1. Ti<sub>2</sub>Fe<sub>2</sub>Os<sub>2</sub>AlSb(201) surface (P-4m2, No. 115), no spin: r²SCAN (remark: may be polar) γ<sub>surf</sub> 2.84 J/m²
2. KLiTlGaF<sub>6</sub>(100) surface (F-43m, No. 216): r²SCAN γ<sub>surf</sub> 0.42 J/m²